Calculations on the reaction Ru(C6H6)* + O* → Ru(cyclo[CCHCHCHCHCH])* + OH* on Ru(10-15) with RPBE//rev-vdW-DF2 yield an energy barrier measured from the isolated adsorbed reactants of 1.80 eV.